First-principles data

* AlN, complex formed by nitrogen-site oxygen and nitrogen-site oxygen, charge -1, spin 1/2, about C1 symmetry, nucleus: Al with 1 O at 1.80 Å, 2 N at 1.90 to 1.91 Å and 1 Al at 2.54 Å, 2.9 Å from the atom with the most spin: PBEsol on HSE06 geometries (remark: this charge is never the stable one) quadrupole coupling eQVzz/h of ²⁷Al -3.15 MHz, net spin on the atom (in its Voronoi cell) 0.159 electrons
* alpha-Al$_{2}$O$_{3}$ [R$\bar{3}$c, #167], complex formed by aluminum-site zirconium and aluminum-site zirconium, charge +1, spin 1/2, about D3 symmetry, nucleus: Al with 6 O at 1.83 to 2.01 Å, 3.51 Å from the atom with the most spin, mean of 6 alike: PBEsol on HSE06 geometries quadrupole coupling eQVzz/h of ²⁷Al -3.57 MHz, net spin on the atom (in its Voronoi cell) 0.001 electrons